r²SCAN + Kubo-Greenwood on PBEsol geometries predicts that randomly placed Si atoms on Ti sites in TiSi2 (space group Fddd) (11.9 per 100 lattice sites, or 36% of the Ti sites, atoms at rest, averaged over directions) (remark: not checked against measurements; the lattice partly rebuilt itself on relaxing; a cell changed shape, which a film might not allow; not fully relaxed) has a residual resistivity of 125 μΩ cm and a residual resistivity per defect concentration of 10 μΩ cm per % of sites.